First-principles data

Formula	System	Theory	Remark	Absolute IR intensity A per cell (E-field perpendicular to the surface) [km/mol]
α-cristobalite SiO2(101) at a coverage of 4.9 NH2 nm⁻²	band of the Si-N stretch of NH2 bonded to Si (mixed with the motion of the slab's own bonds; 7 modes per cell), 1.6 nm² cell	r2SCAN+rVV10	not checked against measurements; one of several forms of this termination	1.9
clean Si(001)-(2×1) surface	band of the symmetric Si-H stretch of SiH3 bonded to Ge (one mode per cell) at the reacting site after the step SiH4(g) → SiH3* + H* (at neighbouring atoms of two dimers in one row (bare Si and bare Ge)), 2.4 nm² cell	PBEsol	not checked against measurements; the product may have lower forms	18